{"compound": "monoclinic BiSb3Te6", "space_group": "P21/m", "system": "(010) facet, 4.3 Å film", "method": "PBEsol", "E_vac − E_CBM [eV]": 4.1}
{"compound": "monoclinic potassium manganese trifluoride", "space_group": "P21/m", "system": "(100) facet, 8.8 Å film", "method": "PBEsol", "remark": "not the ground state", "E_vac − E_CBM [eV]": 2.4}
{"compound": "monoclinic Ca2ZnNAs", "space_group": "P21/m", "system": "(100) facet, 12.7 Å film", "method": "SOGGA", "E_vac − E_CBM [eV]": 1.8}
{"compound": "trigonal Ga3AlAs4", "space_group": "P3m1", "system": "(11-20) facet, 8.0 Å film", "method": "PBEsol", "E_vac − E_CBM [eV]": 3.9}
{"compound": "H2Cd2O3", "system": "neutral O monovacancy (V_O) (6-fold site) in a sheet, 28-atom cell", "method": "BLYP", "E_vac − E_CBM [eV]": 1.6}
{"compound": "MgCd3HgTe5", "space_group": "Cm", "system": "(010) surface, 9.2 Å film", "method": "HSE06", "E_vac − E_CBM [eV]": 3.7}
{"compound": "layered perovskite strontium orthotitanate", "system": "(001) facet, 6.3 Å film", "method": "HSEsol", "E_vac − E_CBM [eV]": 1.6}
{"compound": "Li3Tl2Br5", "space_group": "C2/m", "system": "(010) surface, 4.2 Å film", "method": "HSE06", "E_vac − E_CBM [eV]": 2.2}
{"compound": "trigonal GaAl3N3As", "space_group": "P3m1", "system": "(11-20) facet, 8.2 Å film", "method": "r²SCAN", "E_vac − E_CBM [eV]": 3.7}
{"compound": "Sb3AsS6", "system": "neutral S monovacancy (V_S) (site 5 of 6) in a sheet, 40-atom cell", "method": "PBEsol", "remark": "doubtful", "E_vac − E_CBM [eV]": 4.5}
{"compound": "Al5As2Sb3", "space_group": "R3m", "system": "(11-20) surface, 6.3 Å film", "method": "PBEsol", "E_vac − E_CBM [eV]": 5.0}
{"compound": "monoclinic BaScCuTe3", "space_group": "P21/m", "system": "(110) facet, 7.6 Å film", "method": "mBEEF", "E_vac − E_CBM [eV]": 3.1}
{"compound": "monoclinic HgZn2S3", "space_group": "P21", "system": "(110) facet, 11.4 Å film", "method": "PBEsol", "E_vac − E_CBM [eV]": 4.3}
{"compound": "monoclinic Ca4PBr5", "space_group": "C2/m", "system": "(010) facet, 8.3 Å film", "method": "r²SCAN", "E_vac − E_CBM [eV]": 2.1}
{"compound": "tetragonal CdHg4Se4Te", "space_group": "I-4m2", "system": "(100) facet, 4.4 Å film", "method": "SCAN+rVV10", "E_vac − E_CBM [eV]": 4.2}
{"compound": "YBiO2I2", "system": "nanosheet", "method": "LDA", "remark": "doubtful", "E_vac − E_CBM [eV]": 4.7}
{"compound": "YAgSe2", "space_group": "P212121", "system": "(001) surface, 20.4 Å film", "method": "r²SCAN", "E_vac − E_CBM [eV]": 4.5}
{"compound": "rhombohedral Hg2Zn3Te5", "space_group": "R3m", "system": "(11-20) facet, 4.4 Å film", "method": "r²SCAN", "E_vac − E_CBM [eV]": 3.4}
{"compound": "monoclinic In3Ga2PAs4", "space_group": "Cm", "system": "(010) facet, 6.2 Å film", "method": "PBEsol", "E_vac − E_CBM [eV]": 4.7}
{"compound": "orthorhombic Ag2GeS3", "space_group": "Imm2", "system": "(100) facet, 7.6 Å film", "method": "PBEsol", "E_vac − E_CBM [eV]": 4.9}
{"compound": "orthorhombic AgBi3O4Br2", "space_group": "Amm2", "system": "(110) facet, 7.8 Å film", "method": "HSE06", "E_vac − E_CBM [eV]": 3.0}
{"compound": "rhombohedral Ga5NP3As", "space_group": "R3m", "system": "(11-20) facet, 7.5 Å film", "method": "r²SCAN", "E_vac − E_CBM [eV]": 4.0}
{"compound": "orthorhombic SrSnS2", "space_group": "Pmn21", "system": "(110) facet, 11.7 Å film", "method": "r²SCAN", "E_vac − E_CBM [eV]": 2.4}
{"compound": "cubic Rb2NaRuF6", "space_group": "Fm-3m", "system": "(110) facet, 6.0 Å film", "method": "PBEsol", "E_vac − E_CBM [eV]": 3.6}